Computed values

1. NiHg7As8P8 (P1): r²SCAN+rVV10 cell volume per atom 24.8 Å³/atom
2. strontium tantalum oxynitride (SrTaO2N) (P4/mmm): r²SCAN+rVV10 cell volume per atom 13.1 Å³/atom
3. Cs2Ga3(As3O10)(AsO4)2 (C2/c): r²SCAN+rVV10 cell volume per atom 15.1 Å³/atom
4. Sr3MgZn7 (Cmcm): DFT-r2SCAN cell volume per atom 24.9 Å³/atom
5. YbNiBi (F-43m): r²SCAN+rVV10 cell volume per atom 22.0 Å³/atom
6. Zr2CBi (P6_3/mmc): DFT-r2SCAN cell volume per atom 18.8 Å³/atom
7. Ti15OsSi16 (Cm): DFT-r2SCAN cell volume per atom 14.6 Å³/atom
8. V5C2 (C2/c): DFT-r2SCAN cell volume per atom 10.6 Å³/atom